Computed values

## single Ru adatom on 3% biaxially tensile-strained Cu(110)
r2SCAN+rVV10 results
nearest-neighbor Cu distance at the saddle point of the minimum-barrier hop: 2.39 Å
transition-state height above the clean surface's topmost atom, for the lowest-barrier hop: 1.11 Å
net Bader charge at the saddle point of the lowest-energy hopping path: -0.03 e
abs(μ_spin) on the adatom (Hirshfeld, easiest-hop saddle): 2.29 μB